TlCdSb, thin (010)-oriented layer, ~10 Å thick, outermost Tl replaced by In | DFT (PBEsol) | VBM depth below vacuum 4.1 eV
W3Mo2S10 (Cm), sheet, 1 layer | N12 | VBM depth below vacuum 5.6 eV